Simulation summary

r²SCAN run on Mg2Hg2OF6 (Fd-3m, cubic) finished: bulk modulus B_0 = 110 GPa
r²SCAN run on Co2Ni2Cu (P-3m1, trigonal) finished: bulk modulus B_0 = 207 GPa
r²SCAN run on CuInAl4S8 (F-43m) finished: bulk modulus B_0 = 92 GPa
r²SCAN run on BaCrF7 (P21/c, monoclinic) finished: bulk modulus B_0 = 35 GPa
r²SCAN run on K3Ag(SCN)4 (P21/c, monoclinic) finished: bulk modulus B_0 = 14 GPa
r2SCAN+rVV10 run on Ag6(TeO6)(O2) (P-1, triclinic) finished: bulk modulus B_0 = 63 GPa
r²SCAN run on famatinite-type InGa3P4 (I-42m, tetragonal) finished: bulk modulus B_0 = 82 GPa
r²SCAN run on Ge2Te3 (C2) finished: bulk modulus B_0 = 11 GPa
r²SCAN run on K2CdGeS4 (I-42m, tetragonal) finished: bulk modulus B_0 = 28 GPa
r²SCAN run on Pd4Ag3 (R-3m, rhombohedral) finished: bulk modulus B_0 = 148 GPa
r²SCAN run on CaRu2SiC (Cmcm, orthorhombic) finished: bulk modulus B_0 = 168 GPa
r2SCAN+rVV10 run on K2CuAs (Cmcm, orthorhombic) finished: bulk modulus B_0 = 25 GPa